Formula & Case & Theory & Remark & Binding energy to the surface (negative if bound) [eV] & Coverage-induced change in adsorption energy from the clean surface (positive if weaker) [eV] \\
\hline
Rh(acac)3 adsorbed on Rh(211) precovered with 5.6 O per nm² & 1.78 nm² cell, acac: acetylacetonate & RPBE//rev-vdW-DF2 & the same calculation in rev-vdW-DF2 missed its lab check on clean surfaces & 0.89 & 0.86 \\